DFT results

With r2SCAN, we obtain for BaSrZn2 in P4/mmm, No. 123 an orbital-resolved DOS at E_F for Ba 5d (eV⁻¹ per Ba atom) of 0.81, an orbital-resolved DOS at E_F for Sr 4d (eV⁻¹ per Sr atom) of 0.83 and an orbital-resolved DOS at E_F for Zn 3d (eV⁻¹ per Zn atom) of 0.005.
Calculations on Ag2SiSe3 in P21/c, No. 14 with r2SCAN shifted to the HSE06 gap yield a calculated excess of the optical onset over the energy gap of 0.37 eV, a photon energy at which the direct absorption coefficient reaches 10 μm⁻¹ of 3.08 eV, a linear absorption coefficient (direct transitions, 589 nm) of 1.5 per μm and a photovoltaic efficiency limit of a 0.5 μm film from direct optical transitions of 17.0 %.
With r2SCAN, we obtain for K3LiPb3O8 in R-3m a CBM effective mass of 0.41 m0.
With r2SCAN, we obtain for Y4Zr3O12 in P1, No. 1 an energy offset between the first and second valence bands of 0.00 eV.
With r2SCAN, we obtain for Co3Ni in R-3m an E_f of 0.01 eV/atom.
With r2SCAN+rVV10, we obtain for MnAl2Te4 in I-4, No. 82 a bulk modulus divided by modulus of rigidity of 1.88, a speed of sound (longitudinal) of 3.48 km/s, a transverse speed of sound of 1.94 km/s, an average acoustic velocity of 2.17 km/s, a Debye characteristic temperature of 204 K and a κ_ph,min of 0.41 W m-1 K-1.
Calculations on Na2CdOsO6 in P21/c with r2SCAN yield a Cd 4d orbital occupancy per atom of 9.9, an occupied Cd 4d band center relative to the valence band maximum of -6.28 eV, an Os 5d orbital occupancy per atom of 4.6, an occupied Os 5d band center relative to the valence band maximum of -5.55 eV, an O 2p orbital occupancy per atom of 4.9 and an occupied O 2p band center relative to the valence band maximum of -2.16 eV.
Calculations on Co8Ge2B3 in Pmmn with r2SCAN yield a (ρλ)_max (worst transport axis) of 73.7 ×10⁻¹⁶ Ω m².